PET-OMAD-S (machine-learned potential) run on TiMoN [Imma], +0.5% uniaxial strain along [010] finished: energy relative to the unstrained cell = 0.295 meV/atom, uniaxial stress, positive in tension = 1.604 GPa